First-principles data

FeCaSi2O6 in No. 2 | r2SCAN+U | formation energy: -2.92 eV per atom [expt.: FeCaSi2O6 (clinohedenbergite, C2/c): formation enthalpy -2839 kJ/mol (298 K, assessed, adjusted to phase-equilibrium data)]
Pt2V3Nb3 in No. 25 | r2SCAN meta-GGA | electrons per atom (filled shells, Nb 4d): 4.3 | band centre from the Fermi level (filled shells, Nb 4d): -2.52 eV | electrons per atom (filled shells, V 3d): 3.9 | band centre from the Fermi level (filled shells, V 3d): -1.57 eV | electrons per atom (filled shells, Pt 5d): 8.7 | band centre from the Fermi level (filled shells, Pt 5d): -4.49 eV